Calculated properties

Calculations on a free-standing (111) slab, 1.23 nm thick, of CoSi2 (space group Fm-3m) (12 atomic layers, both faces Si-terminated and cut 0.77 Å above the next Co layer, with 8.2 N atoms/nm² adsorbed in an ordered layer on the top face) with RPBE on rescaled r2SCAN geometries (remark: not checked against measurements) yield an adsorption energy per N atom relative to ½ N2 (negative = bound, no ZPE) of 1.49 eV.